DFT results

RbNa2CuS2 in I4/mmm
functional: r2SCAN meta-GGA
remark: doubtful
directionally averaged hole effective mass (harmonic mean): 1.649 m_e

lithium magnesium indium oxide LiMgInO₃ in Imm2
functional: r2SCAN+rVV10
electron effective mass: 0.33 m_e

ordered ZnS₀.₇₅Se₀.₂₅ in P4̄m2
functional: DFT (PBEsol)
mean atomic volume: 20 Å³/atom

Zn2In3AlO8 in R-3m
functional: DFT (PBEsol)
B_0: 157 GPa